Computed values

Compound & System & Functional & Remark & EB(C 1s) (adsorbate-free surface E_vac = 0, calibrated to one experimental line) [eV] \\
\hline
HfO2 (amorphous, 6.7 surface OH per nm²) & C atom (in C12H33HfN4; bonded to 3 H and C; one of 4 alike) of reacted Hf(NEtMe)4 (turned into C12H33HfN4 (with H from the slab, on O)), surface concentration Γ = 0.42 nm⁻² & r2SCAN ΔSCF on r2SCAN+rVV10 geometries & its lab check passed, but had no case like this; one small patch, and a learned potential made the glass; other products may be lower & 289.36 \\
(101) surface of α-cristobalite SiO2 with a single-silanol density of 4.9 nm⁻² & C atom (in C2H6GaN; bonded to 3 H and N; one of 2 alike) of the adsorbed product of the step O-Ga(NMe2)2* + H → O-Ga(NMe2)* + HNMe2 (earlier: Ga(NMe2)3 monomer binds at O-H and loses NMe2 as HNMe2), surface concentration Γ = 0.61 nm⁻² & HSE06 ΔSCF on r2SCAN+rVV10 geometries & its lab check passed, but had no case like this; the product may have lower forms & 291.24 \\